DFT results

[ωB97M-V//r2SCAN+rVV10] amorphous SiO₂ surface with 4.1 OH nm⁻², etch step (*O)2Si(OH)2 + H2O(g) + H2O(g) → (*O)Si(OH)3 + *OH + H2O(g) (H2O breaking the Si-O back bond, with a second H2O as the proton's relay), site with one Si atom initially bonded to four O atoms (1.60, 1.63, 1.64, 1.64 Å), 1.45 nm² surface cell (remark: r2SCAN+rVV10 missed its lab check on barriers; a higher saddle may lie on the way; one patch of a glass that a learned potential made; one site of one small amorphous model; the surface is metastable, as it has a lower form): reverse barrier from the adsorbed products = 0.85 eV
[r2SCAN+rVV10] Ge(100)-(2×1), with one H on each dimer atom, etch step (*Ge)GeH3 + *Ge-H → *Ge + *Ge + GeH4(g) (GeH4 leaving, with a neighbour's H; once the site has reacted with 2 H2), 1.28 nm² cell (remark: this method missed its lab check on barriers; may include the relief of strain in an etched pit): reverse barrier from the adsorbed products = 0.40 eV
[RPBE//r2SCAN+rVV10] β-Si₃N₄(0001) surface with 6.0 NH₂ groups and 6.0 NH groups per nm², etch step (*N)SiF3 + H(g) → *N• + SiHF3(g) (H• breaking the last Si-N back bond, from the Si side; once the site has reacted with 2 HF), 1.50 nm² slab model (remark: r2SCAN+rVV10 missed its lab check on barriers; a lower path may exist; any barrier to the etchant's arrival is left out; semilocal DFT tends to lower or remove radicals' barriers; the saddle covers only a later part of the step; the saddle covers only part of the step): reverse barrier from the adsorbed products = 0.56 eV
[r2SCAN+rVV10] Si(100)-(2×1), with one F on each dimer atom, etch step (*Si)2SiF2 + Cl2(g) → (*Si)SiClF2 + *SiCl (Cl2 breaking the Si-Si back bond; once the site has reacted with 1 F2), 1.18 nm² cell (remark: this method missed its lab check on barriers; a lower path may exist; for an etchant aimed at that atom, though a free one may go elsewhere; the molecule's second half may instead land elsewhere or escape): ΔE‡_rev = 2.92 eV